formula  symmetry  system  functional  surface energy per unit area [J m-2]
(1 0 0)-oriented ordered MnSi0.5Ge0.5 surface  P21  4.6 Å thin film  PBEsol  1.87